Crystal & Symmetry & System & Theory & Volume [Å³/atom] \\
\hline
KLaAg2I6 & R3 & - & DFT (PBEsol) & 37 \\
SrCaPb$_{2}$TeSe$_{2}$S & Pm, No. 6 & - & r2SCAN meta-GGA & 30 \\
Cd$_{5}$ZnS$_{5}$Te & Cm, No. 8 & - & PET-OMat-S (machine-learned potential) & 24 \\
WNbRuCu & P2/m, No. 10 & - & HSE06 hybrid DFT & 15 \\
Cs2AgAuTiS4 & C222 & at 1 GPa & HSE06 hybrid DFT & 27 \\
CaCu$_{4}$As$_{2}$ & R$\bar{3}$m, No. 166 & - & PET-OMAD-S (machine-learned potential) & 15 \\
Cd$_{3}$HgSSe$_{3}$ & Amm2, No. 38 & - & DFT-LDA & 26 \\
N$_{2}$SeS$_{2}$O$_{2}$ & C2/c, No. 15 & - & rVV10 & 18 \\